First-principles data

(Nb2O5)0.729(Ta2O5)0.14(TiO2)0.131 glass
functional: r2SCAN+rVV10
remark: a learned potential made the glass
harmonic specific heat at 500 K: 0.535 J g⁻¹ K⁻¹
harmonic specific heat at 600 K: 0.554 J g⁻¹ K⁻¹

amorphous Ta63Zr37
functional: DFT (r2SCAN)
remark: a learned potential made the glass; some cells are partly ordered
harmonic specific heat at 100 K: 0.129 J g⁻¹ K⁻¹
harmonic specific heat at 150 K: 0.149 J g⁻¹ K⁻¹
harmonic specific heat at 200 K: 0.157 J g⁻¹ K⁻¹
harmonic specific heat at 250 K: 0.161 J g⁻¹ K⁻¹
harmonic specific heat at 300 K: 0.163 J g⁻¹ K⁻¹
harmonic specific heat at 400 K: 0.166 J g⁻¹ K⁻¹

Ge15Sb18Se67 glass
functional: r2SCAN+rVV10
remark: a learned potential made the glass
harmonic specific heat at 500 K: 0.286 J g⁻¹ K⁻¹
harmonic specific heat at 600 K: 0.287 J g⁻¹ K⁻¹

Ge32Te35S33 glass
functional: r2SCAN+rVV10
remark: a learned potential made the glass
harmonic specific heat at 100 K: 0.206 J g⁻¹ K⁻¹
harmonic specific heat at 150 K: 0.249 J g⁻¹ K⁻¹
harmonic specific heat at 200 K: 0.273 J g⁻¹ K⁻¹
harmonic specific heat at 250 K: 0.287 J g⁻¹ K⁻¹
harmonic specific heat at 300 K: 0.295 J g⁻¹ K⁻¹
harmonic specific heat at 400 K: 0.305 J g⁻¹ K⁻¹

In11Ge44Te19Se26 glass
functional: r2SCAN+rVV10
remark: a learned potential made the glass
harmonic specific heat at 100 K: 0.207 J g⁻¹ K⁻¹
harmonic specific heat at 150 K: 0.240 J g⁻¹ K⁻¹
harmonic specific heat at 200 K: 0.256 J g⁻¹ K⁻¹
harmonic specific heat at 250 K: 0.264 J g⁻¹ K⁻¹
harmonic specific heat at 300 K: 0.268 J g⁻¹ K⁻¹
harmonic specific heat at 400 K: 0.273 J g⁻¹ K⁻¹

(ZnO)0.71(In2O3)0.155(Ga2O3)0.135 glass
functional: r2SCAN+rVV10
remark: a learned potential made the glass
harmonic specific heat at 500 K: 0.516 J g⁻¹ K⁻¹
harmonic specific heat at 600 K: 0.531 J g⁻¹ K⁻¹

Si95H5 glass (at.%, mass density 2.312 g cm⁻³)
functional: r2SCAN+rVV10
remark: a learned potential made the glass
harmonic specific heat at 100 K: 0.299 J g⁻¹ K⁻¹
harmonic specific heat at 150 K: 0.465 J g⁻¹ K⁻¹
harmonic specific heat at 200 K: 0.589 J g⁻¹ K⁻¹
harmonic specific heat at 250 K: 0.676 J g⁻¹ K⁻¹
harmonic specific heat at 300 K: 0.735 J g⁻¹ K⁻¹
harmonic specific heat at 400 K: 0.806 J g⁻¹ K⁻¹

amorphous Sb15Te85
functional: r2SCAN+rVV10
remark: a learned potential made the glass
harmonic specific heat at 100 K: 0.169 J g⁻¹ K⁻¹
harmonic specific heat at 150 K: 0.183 J g⁻¹ K⁻¹
harmonic specific heat at 200 K: 0.189 J g⁻¹ K⁻¹
harmonic specific heat at 250 K: 0.192 J g⁻¹ K⁻¹
harmonic specific heat at 300 K: 0.193 J g⁻¹ K⁻¹
harmonic specific heat at 400 K: 0.195 J g⁻¹ K⁻¹

amorphous As10In6Te76Se8
functional: r2SCAN+rVV10
remark: a learned potential made the glass
harmonic specific heat at 500 K: 0.210 J g⁻¹ K⁻¹
harmonic specific heat at 600 K: 0.211 J g⁻¹ K⁻¹

glassy Ni57Zn43
functional: DFT (r2SCAN)
remark: a learned potential made the glass; some cells are partly ordered
harmonic specific heat at 500 K: 0.395 J g⁻¹ K⁻¹
harmonic specific heat at 600 K: 0.398 J g⁻¹ K⁻¹

Hf0.76Zr0.17Y0.07O0.843N0.748 glass
functional: r2SCAN+rVV10
remark: a learned potential made the glass
harmonic specific heat at 100 K: 0.117 J g⁻¹ K⁻¹
harmonic specific heat at 150 K: 0.171 J g⁻¹ K⁻¹
harmonic specific heat at 200 K: 0.214 J g⁻¹ K⁻¹
harmonic specific heat at 250 K: 0.247 J g⁻¹ K⁻¹
harmonic specific heat at 300 K: 0.270 J g⁻¹ K⁻¹
harmonic specific heat at 400 K: 0.301 J g⁻¹ K⁻¹

(La2O3)0.505(Ta2O5)0.257(Al2O3)0.143(HfO2)0.095 glass
functional: r2SCAN+rVV10
remark: a learned potential made the glass
harmonic specific heat at 500 K: 0.383 J g⁻¹ K⁻¹
harmonic specific heat at 600 K: 0.394 J g⁻¹ K⁻¹

amorphous Si64Al25P11 oxide
functional: r2SCAN+rVV10
remark: a learned potential made the glass
harmonic specific heat at 100 K: 0.266 J g⁻¹ K⁻¹
harmonic specific heat at 150 K: 0.418 J g⁻¹ K⁻¹
harmonic specific heat at 200 K: 0.547 J g⁻¹ K⁻¹
harmonic specific heat at 250 K: 0.654 J g⁻¹ K⁻¹
harmonic specific heat at 300 K: 0.745 J g⁻¹ K⁻¹
harmonic specific heat at 400 K: 0.881 J g⁻¹ K⁻¹

Ge36As30Te34 glass
functional: r2SCAN+rVV10
remark: a learned potential made the glass
harmonic specific heat at 500 K: 0.267 J g⁻¹ K⁻¹
harmonic specific heat at 600 K: 0.268 J g⁻¹ K⁻¹

amorphous Ba37Zr32La31 oxide
functional: r2SCAN+rVV10
remark: a learned potential made the glass
harmonic specific heat at 500 K: 0.393 J g⁻¹ K⁻¹
harmonic specific heat at 600 K: 0.401 J g⁻¹ K⁻¹

amorphous Si66Ca34 oxynitride with 26% N
functional: r2SCAN+rVV10
remark: a learned potential made the glass
harmonic specific heat at 500 K: 0.915 J g⁻¹ K⁻¹
harmonic specific heat at 600 K: 0.967 J g⁻¹ K⁻¹

amorphous Al29Hf28Y22Zr21 oxide
functional: r2SCAN+rVV10
remark: a learned potential made the glass
harmonic specific heat at 500 K: 0.486 J g⁻¹ K⁻¹
harmonic specific heat at 600 K: 0.503 J g⁻¹ K⁻¹

Si0.54Al0.24Y0.22O1.332N0.292 glass
functional: r2SCAN+rVV10
remark: a learned potential made the glass
harmonic specific heat at 100 K: 0.218 J g⁻¹ K⁻¹
harmonic specific heat at 150 K: 0.350 J g⁻¹ K⁻¹
harmonic specific heat at 200 K: 0.460 J g⁻¹ K⁻¹
harmonic specific heat at 250 K: 0.551 J g⁻¹ K⁻¹
harmonic specific heat at 300 K: 0.625 J g⁻¹ K⁻¹
harmonic specific heat at 400 K: 0.732 J g⁻¹ K⁻¹

Si0.58Al0.42O1.347N0.296 glass
functional: r2SCAN+rVV10
remark: a learned potential made the glass
harmonic specific heat at 100 K: 0.231 J g⁻¹ K⁻¹
harmonic specific heat at 150 K: 0.392 J g⁻¹ K⁻¹
harmonic specific heat at 200 K: 0.532 J g⁻¹ K⁻¹
harmonic specific heat at 250 K: 0.649 J g⁻¹ K⁻¹
harmonic specific heat at 300 K: 0.747 J g⁻¹ K⁻¹
harmonic specific heat at 400 K: 0.890 J g⁻¹ K⁻¹

(Ta2O5)0.65(Al2O3)0.35 glass
functional: r2SCAN+rVV10
remark: a learned potential made the glass
harmonic specific heat at 500 K: 0.420 J g⁻¹ K⁻¹
harmonic specific heat at 600 K: 0.438 J g⁻¹ K⁻¹

(In2O3)0.438(ZnO)0.438(Al2O3)0.125 glass
functional: r2SCAN+rVV10
remark: a learned potential made the glass
harmonic specific heat at 500 K: 0.488 J g⁻¹ K⁻¹
harmonic specific heat at 600 K: 0.503 J g⁻¹ K⁻¹

C57H43 glass (at.%, mass density 2.481 g cm⁻³)
functional: r2SCAN+rVV10
remark: a learned potential made the glass; the glass is under strong stress
harmonic specific heat at 100 K: 0.0953 J g⁻¹ K⁻¹
harmonic specific heat at 150 K: 0.232 J g⁻¹ K⁻¹
harmonic specific heat at 200 K: 0.402 J g⁻¹ K⁻¹
harmonic specific heat at 250 K: 0.592 J g⁻¹ K⁻¹
harmonic specific heat at 300 K: 0.796 J g⁻¹ K⁻¹
harmonic specific heat at 400 K: 1.20 J g⁻¹ K⁻¹

amorphous Sn51Zn18In17Ga14 oxide
functional: r2SCAN+rVV10
remark: a learned potential made the glass
harmonic specific heat at 100 K: 0.171 J g⁻¹ K⁻¹
harmonic specific heat at 150 K: 0.252 J g⁻¹ K⁻¹
harmonic specific heat at 200 K: 0.315 J g⁻¹ K⁻¹
harmonic specific heat at 250 K: 0.362 J g⁻¹ K⁻¹
harmonic specific heat at 300 K: 0.397 J g⁻¹ K⁻¹
harmonic specific heat at 400 K: 0.441 J g⁻¹ K⁻¹

(SiO2)0.844(Al2O3)0.156 glass
functional: r2SCAN+rVV10
remark: a learned potential made the glass
harmonic specific heat at 500 K: 0.981 J g⁻¹ K⁻¹
harmonic specific heat at 600 K: 1.04 J g⁻¹ K⁻¹